## BAlPSb (Fmm2, #42)
PET-OMat-S (machine-learned potential) results
formation energy from the elements: 0.06 eV atom⁻¹

## Fe2AgAl3 (P4/mmm, #123)
optPBE-vdW results
formation energy from the elements: -0.27 eV atom⁻¹

## Ca3Hf2S7 (I4/mmm, #139)
MACE-MPA-0 (machine-learned potential) results
formation energy from the elements: -1.64 eV atom⁻¹

## FeCu12In3 (P4/mmm, #123)
HSE06 results
remark: doubtful: it includes the strain energy of another functional's geometry
formation energy from the elements: 0.02 eV atom⁻¹

## Sr2Fe2BiAsN (Cm, #8)
HSE06 results
remark: doubtful: it includes the strain energy of another functional's geometry
formation energy from the elements: -0.55 eV atom⁻¹

## LiMgCoPb (F-43m, #216)
RPA@r²SCAN results
remark: doubtful: it includes the strain energy of another functional's geometry
formation energy from the elements: -0.01 eV atom⁻¹

## CuCdHgGaTe4 (I-4, #82)
PET-OMAD-S (machine-learned potential) results
formation energy from the elements: -0.22 eV atom⁻¹

## Fe2Se3 (R-3c, #167)
PBEsol results
formation energy from the elements: -0.33 eV atom⁻¹

## Hf5C4As (Immm)
r²SCAN+D3(BJ)-ATM results
formation energy from the elements: -1.00 eV atom⁻¹

## ordered In0.5Ga0.5Sb (R-3m, #166)
LDA results
formation energy from the elements: 0.02 eV atom⁻¹

## In4Ga3N6Sb (R3m, #160)
r2SCAN results
formation energy from the elements: -0.07 eV atom⁻¹

## Lu2AsTe (P-3m1)
PBEsol results
formation energy from the elements: -1.32 eV atom⁻¹